Within PBEsol, CdS₃Te₂Zn₄ (R3m, #160) ((112̄0) in-plane biaxial strain of -0.75%) (remark: without LO-TO splitting) is found to have a highest optical phonon frequency at Γ of 334 cm⁻¹.

Within HSE06, IrRhTaZn (I4̄m2, #119) (+1.5% [001] uniaxial strain, lateral dimensions fixed) is found to have an average DOS within approximately ±0.2 eV of the Fermi level of 0.241 states/eV per atom, an average vF of 8.528 10⁵ m/s, an energy relative to the unstrained structure of 3.693 meV atom⁻¹ and an applied uniaxial stress (σ > 0 for tension) of 5.304 GPa.